## monoclinic Ni6PtB3 (nickel platinum boride) in P2_1/m
r²SCAN results
interband ε2 (3 eV): 12
interband ε2 (5 eV): 9.5